DFT results

compound & system & method & remark & (+2/+1) charge transition level above the VBM of 4H-SiC [eV] \\
\hline
one Si atom replacing C in the vicinity of the SiO$_{2}$/4H-SiC(1-100) interface & interface 1, depth 0.2 Å into a-SiO$_{2}$, CN(O) = 1, CN(Si) = 3 & r²SCAN & one site in one model; one charge is only metastable; a lower electronic state wasn't relaxed; includes a wider rearrangement of the stack; the same calculation in HSE06 missed its lab check & -0.32 \\